First-principles data

Crystal  Space group  Case  Theory  Remark  Result
RuMoV2  P4/mmm  neutral vanadium-on-ruthenium antisite defect, 32-site supercell  vdW-DF2  -  D(E) averaged from about 0.4 eV below to about 0.4 eV above E_F 0.693 states/eV per atom
WSrO4(010) surface  P2/c  17.3-Å-thick slab  r2SCAN  -  IP 7.28 eV
Sc3Ir2CoSn3  P-62m  Nb substituting for Sc, 1 in 9  SevenNet-0 (machine-learned potential)  -  substitution energy E_sub 1.28 eV
SnIn6P4As2Sb  C2  two solute atoms far from each other  optB86b-vdW  doubtful: it includes the strain energy of another functional's geometry  pairwise interaction energy ΔE_int (positive = repulsive) 0.048 eV